Computed values

NbAl (P-6m2) by LDA → density of states within about 0.2 eV of the Fermi level 0.708 states/eV per atom, mean Fermi velocity 4.711 10⁵ m/s
VMoAs2 (P3m1) by r²SCAN → density of states within about 0.2 eV of the Fermi level 0.622 states/eV per atom
ScPtCdAl (F-43m) by LDA → density of states within about 0.2 eV of the Fermi level 0.444 states/eV per atom, mean Fermi velocity 4.847 10⁵ m/s
Ta2CrN3 (P-62m), at 12 GPa by GGA-PBEsol → density of states within about 0.2 eV of the Fermi level 0.309 states/eV per atom, spin polarisation near the Fermi level 60.97 %, largest spin moment on one atom 1.558 μB